DFT results

[r2SCAN-L] CsNaMgO2 [C2/c] (remark: doubtful): hole mass (harmonic mean over directions) = 3.612 m_e